DFT results

| Compound | System | Method | Remark | in-plane infrared intensity I_x + I_y per cell [km/mol] |
|---|---|---|---|---|
| (101)-oriented alpha-cristobalite SiO2 with 4.9 Q3 Si-OH surface sites per nm² | band of the bend of OH bonded to Si (mixed with the Si-O stretch of OH bonded to Si; motion of the slab's own bonds; the lower in wavenumber of 2 such; one mode per cell) at the reacting site before the step O-SiMe3* + BCl3 → O-BCl2* + SiMe3Cl (earlier: SiMe3(NMe2) binds at O-H and loses NMe2 as HNMe2), supercell cross-section 1.6 nm² | GGA-PBEsol | not checked against measurements; rough, from few k-points | 170 |